Simulation summary

compound & system & functional & remark & result \\
\hline
amorphous Al2O3 with 7.2 OH per nm² & reaction [C5H5N]* + MoO2Cl2 → [C5H5N]·MoO2Cl2 at a full inhibitor layer of pyridine (bound by pyridine → pyridine*; 0.9 per nm²), 1.11 nm² cell & r²SCAN+rVV10 & one patch of a glass that a learned potential made; the slab has a lower form & Bader atomic charge of the Al atom taking part in the reaction, at the transition state 2.60 e; Bader atomic charge of the N atom taking part in the reaction, at the transition state -1.36 e; Bader atomic charge of the Mo atom taking part in the reaction, at the transition state 2.49 e \\
A-type La₂O₃ & vacancy–vacancy complex (V_O–V_O), charge +1, spin 1/2, on the O site with 6 La at a mean 2.73 Å and the O site with 4 La at a mean 2.39 Å, about Cs symmetry, nucleus: La with 6 O at 2.35 to 2.62 Å, 4.02 Å from the atom with the most spin & HSE06 hybrid DFT & hardly checked against measurements for such a metal; the orbital term is left out, and may be large; the isotropic part lacks core polarization & isotropic hyperfine constant a_iso of ¹³⁹La 153 MHz; ¹³⁹La dipolar hyperfine term A_dip (A∥ = A_iso + 2A_dip) 7.58 MHz \\
fluorinated beta-Ga₂O₃(010), 11.6 F/nm² & ligand transfer F* + Ga(CH3)3 → CH3* + GaF(CH3)2, which hands CH3 to a top Ga atom (originally bonded to 3 F and 2 O), cell area 1.37 nm² & r²SCAN+rVV10 & not checked against measurements; the product has a lower form; the surface is metastable, as it has a lower form & E_rxn, isolated reactants to isolated products 0.33 eV; energy change on desorption of the gaseous product 2.93 eV \\
H/Si₀.₅Ge₀.₅(100)-(2×1) with 1 H on every dimer atom & reaction Si-H* + SiH2Cl2 → Si-SiH2Cl* + HCl (ligand exchange on a hydrogen-ended surface), surface supercell of 1.22 nm² & transition-state theory on RPBE//r²SCAN+rVV10 & not checked against measurements; one random arrangement of the alloy & decadic logarithm of the rate per available site in 1/s, from the gas phase over the barrier, at 1 Torr and 100 °C -29.2; decadic logarithm of the rate per available site in 1/s, from the gas phase over the barrier, at 1 Torr and 200 °C -22.6; decadic logarithm of the rate per available site in 1/s, from the gas phase over the barrier, at 1 Torr and 300 °C -18.3; decadic logarithm of the rate per available site in 1/s, from the gas phase over the barrier, at 1 Torr and 400 °C -15.2 \\
amorphous HfO2 with 6.7 OH per nm² & reaction O-H* + Hf(NMe2)4 → O-Hf(NMe2)3* + HNMe2 (Hf(NMe2)4 = tetrakis(dimethylamido)hafnium) at a full inhibitor layer of hexafluoroacetylacetone (enol) (bound by Hhfac + OH* → C5HO2F6* + H2O; 2.5 per nm²), 1.19 nm² cell, gas at 10 Pa & transition-state theory on r²SCAN+rVV10 & not checked against measurements; a surface atom is drawn up, over an unknown barrier; an unconfirmed saddle; one patch of a glass that a learned potential made; with estimated vibrations & Arrhenius activation energy of the reaction from the adsorbed state at 250 °C 2.08 eV; log10 of the forward prefactor in s⁻¹ at 250 °C, with the adsorbed state as the initial state 9.9; log10[k(250 °C)/s⁻¹] for the adsorbed precursor state reacting -10.1; log10 of the reverse rate constant in s⁻¹ at 250 °C 8.8; lg of the reactive collision probability at the surface at 250 °C -23.8 \\
gas-phase addition pathway from MoO₂F₂ + SiH₂Cl₂ to MoO(SiH₂ClO)ClF₂ & - & transition-state theory with Eckart tunneling on PBE0-D3(BJ)//ωB97X-D3(BJ) & not checked against measurements; may be far slower at low pressure & log10 of the high-pressure-limit rate constant (cm³ molecule⁻¹ s⁻¹) at 100 °C -22.6; log10 of the high-pressure-limit rate constant (cm³ molecule⁻¹ s⁻¹) at 200 °C -21.0; log10 of the high-pressure-limit rate constant (cm³ molecule⁻¹ s⁻¹) at 300 °C -20.0; log10 of the high-pressure-limit rate constant (cm³ molecule⁻¹ s⁻¹) at 400 °C -19.2 \\
O adsorbed on clean Cu(100), coverage 15.8 nm⁻² & removal of one surface atom as Cu(g), cell area 1.01 nm² & rev-vdW-DF2//r²SCAN+rVV10 & not checked against measurements; a rebuilt layer, which a real surface needn't reach; an upper bound; its electronic state is in doubt; r2SCAN+rVV10's magnetism here may be an artefact & lowest removal energy found among the sites, with any ligands supplied by the surface 4.36 eV \\
the aqueous half-reaction [Ni(OH)3(H2O)3] + e⁻ ⇌ [Ni(OH)3(H2O)3]⁻ & - & PBE0-D3(BJ)/SMD//B3LYP-D4 with 12 explicit outer waters & the method's mean absolute error on like measurements is 0.19 V & standard electrode potential vs SHE 1.47 V \\
gaseous InMe(OiPr) & name: isopropoxo(methyl)indium & binary-encounter-Bethe (BEB) theory on Hartree-Fock orbitals with an ωB97M-V threshold & not checked against measurements & σ_ion (total, electron impact, 8 eV) 0.104 Å²; σ_ion (total, electron impact, 10 eV) 0.421 Å²; σ_ion (total, electron impact, 12 eV) 0.964 Å²; σ_ion (total, electron impact, 15 eV) 2.31 Å²; σ_ion (total, electron impact, 20 eV) 5.81 Å²; σ_ion (total, electron impact, 30 eV) 10.9 Å² \\
α-cristobalite SiO2(101) with 4.9 single silanols per nm² & reaction O-Sn(NMe2)3* + NH3 → O-Sn(NH2)(NMe2)2* + HNMe2 (co-reactant's ligand exchange; following O-H* + Sn(NMe2)4 → O-Sn(NMe2)3* + HNMe2; the grafted Sn is bonded to one O of the surface), 1.63 nm² cell & transition-state theory on ωB97M-V//r²SCAN+rVV10 with a CCSD(T) cluster correction & r2SCAN+rVV10 missed its lab check on barriers; the products lie above the transition state & decadic logarithm of the rate per available site in 1/s, from the gas phase over the barrier, at 1 Torr and 100 °C 2.9; decadic logarithm of the rate per available site in 1/s, from the gas phase over the barrier, at 1 Torr and 200 °C 2.5; decadic logarithm of the rate per available site in 1/s, from the gas phase over the barrier, at 1 Torr and 300 °C 2.3; decadic logarithm of the rate per available site in 1/s, from the gas phase over the barrier, at 1 Torr and 400 °C 2.1; common logarithm of the rate constant in s⁻¹ for the adsorbed reactant to cross the barrier at 100 °C 5.4; common logarithm of the rate constant in s⁻¹ for the adsorbed reactant to cross the barrier at 200 °C 6.7 \\
porous low-k organosilicate glass (SiCOH) with two methyl groups per three Si atoms (simulated as Si₂₇C₁₈O₄₅H₅₄) & one Cl2 molecule, at the migration bottleneck of one glass model, centred 2.77 Å from the nearest atom before gas insertion, tightest contact 2.62 Å from guest Cl to host H & r²SCAN on r²SCAN+rVV10 geometries & not checked against measurements; the glass is a bond-switching model; for the intact gas, which may also react with the glass; a lower path may be missing; the top is approximate, as no saddle converged & energy barrier for permeation from the gas phase to the highest saddle point on the most favourable path through the glass -0.07 eV; migration barrier from the lowest-energy site to the highest saddle point on the most favorable path through the glass 0.15 eV \\
gas-phase reaction SiH3OCH3 → SiHOCH3 + H2 & - & ωB97M-V//PBE0-D3(BJ) & not checked against measurements & ΔH_rxn at 298 K 173.5 kJ/mol \\
a-In-Ga-O (cation ratio In:Ga = 1:1) & In atom (bonded to 5 O; 3.87 Å from the defect) at an O vacancy holding one H (charge -1; as H on metal; the missing O was bonded to 4 In; nearest metals In at 2.1 Å, In at 2.3 Å, In at 2.3 Å, In at 2.6 Å and Ga at 3.1 Å) & r2SCAN meta-GGA & not checked against measurements; a learned potential made the glass; it may ionize in a larger cell; metals trap two of the electrons, and in HSE06 such forms are almost never as stable as charge +1; without the cell's charged background, about 0.2 eV higher per unit of positive charge; with the core hole its sign may differ & initial-state In 1s core-level shift (CLS) from the mean In binding energy in the defect-free film 0.27 eV; In 1s binding energy shift without final-state effects, relative to the same atom in the absence of the defect 0.03 eV \\
the gas-phase ion-pair formation e⁻ + PF4 → PF3⁺ + F⁻ + e⁻ & - & ωB97M-V//ωB97X-D3(BJ) & not checked against measurements & minimum energy thermochemically required for the reaction at 0 K 10.37 eV \\
otherwise adsorbate-free Ge(001)-2×1 at −1.5% in-plane strain & reaction Cl* + H* → HCl(g) (recombinative desorption) at the two atoms of one dimer (Ge-Cl and Ge-H), surface supercell of 2.48 nm² & HSE06-D3(BJ)//r²SCAN+rVV10 & r2SCAN+rVV10 missed its lab check on barriers & activation energy 1.64 eV; energy barrier of the reverse surface reaction, from adsorbed products 0.08 eV; maximum uphill energy along the full pathway through desorption, from any state to any later one 1.89 eV \\
MoOCl₂* dissociation to MoCl₂* and O* on the Mo/N termination of β-Mo₂N(001) & - & harmonic transition-state theory on RPBE//rev-vdW-DF2 & - & log10 of the rate constant of the forward reaction in s⁻¹ at 200 °C 2.8; log10 of the rate constant of the forward reaction in s⁻¹ at 300 °C 4.6; log10 of the rate constant of the forward reaction in s⁻¹ at 400 °C 5.8; log10 kb (s⁻¹ per site, unit coverages) at 300 °C 8.8 \\